With r2SCAN, we obtain for Mg₂MoO₄ (No. 227) an average volume per atom of 11.1 Å^3/atom.